Simulation summary

HSE06 predicts that CsNaSe (P42/mmc) has a calculated E$_{g}$^dir of 2.135 eV and a hole effective mass (harmonic mean over directions) of 1.753 mₑ.
SCAN gives the cesium yttrium thallium telluride CsY$_{2}$TlTe$_{4}$ (P$\bar{6}$m2) a mean atomic volume of 37.1 Å³ per atom.
r2SCAN-L predicts that BaRhAl2 (R-3m) has a formation energy of -0.60 eV atom⁻¹.
r²SCAN gives Y$_{4}$P$_{3}$Sb (Cmmm) a mean atomic volume of 24.6 Å³ per atom.
PET-MAD-S 1.6 (machine-learned potential) gives Ba3SrCl8 (Pm-3m) a speed of sound (shear waves, polycrystal) of 1.959 km s⁻¹ and a Debye temperature from elastic constants of 206.4 K.
HSE06 predicts that Nb$_{4}$S$_{3}$Se$_{2}$Te$_{3}$ (P3m1) has a calculated electronic band gap of 0.00 eV.
r²SCAN gives the lanthanum copper tin sulfide LaCuSnS$_{3}$ (P2$_{1}$/m) (ε$_{biax}$ = +2% in the (001) plane, all other strains zero) (remark: doubtful: it relaxed to a cell whose proportions differ from the given one's by over 8%; without LO-TO splitting) a highest phonon wavenumber at q = 0 (without LO–TO splitting) of 298 cm-1.
PBEsol predicts that CoK$_{2}$F$_{2}$Br$_{2}$ (C2/m) (ε$_{biax}$ = +2% in the (001) plane, all other strains zero) has a lowest q = 0 optical phonon frequency ν$_{opt}$ (minus sign if imaginary) of 61.01 cm-1.
PBEsol on HSE06 bands + spin-orbit coupling predicts that the indium gallium aluminum phosphide InGaAlP$_{3}$ (P3m1) has an isotropically averaged electron mobility μ$_{e}$ at 300 K of 678.4 cm2/V·s, an ab-plane electron mobility μ$_{e}$ at T = 300 K of 830.7 cm2/V·s, an electron mobility μ$_{e}$ in the c direction at 300 K of 373.9 cm2/V·s, a directionally averaged hole mobility at 300 K of 152.4 cm2/V·s, a hole mobility within the (001) plane at 300 K of 207.3 cm2/V·s and a hole mobility along the c axis at 300 K of 42.54 cm2/V·s.
PBEsol gives the scandium aluminum nitride Sc$_{3}$AlN$_{4}$ (I4/mmm) (at 2.5 gigapascals) a lowest q = 0 optical phonon frequency ν$_{opt}$ (minus sign if imaginary) of 117.9 cm-1.
r²SCAN predicts that the tungsten vanadium silicide W$_{2}$VSi$_{2}$ (P4/mbm) has a mass per unit volume of 11.37 g/cm³, a mean nearest-neighbour distance of 2.466 angstrom, an a-axis length of 6.402 angstrom, a c of 3.383 angstrom and a mean distance between the tungsten site and the 6 closest atoms of 2.536 angstrom.
PBEsol gives the barium calcium molybdenum oxide BaCaMo$_{4}$O$_{8}$ (Amm2) a formation energy of -1.98 eV atom⁻¹.
PBEsol predicts that LaAgZnGa$_{2}$ intermetallic (I$\bar{4}$m2) (remark: without LO-TO splitting) has a highest phonon wavenumber at q = 0 (without LO–TO splitting) of 224 cm-1.
LDA gives ZrSrSO$_{6}$ (P312) a mean atomic volume of 12.6 Å³ per atom.
r²SCAN gives AlAgSSe (I2$_{1}$2$_{1}$2$_{1}$) a hole effective mass (harmonic mean over directions) of 1.046 mₑ.
PBEsol predicts that the copper gallium germanide Cu$_{6}$GaGe (P$\bar{6}$m2) has a bulk resistivity at room temperature of 6.7 micro-ohm cm.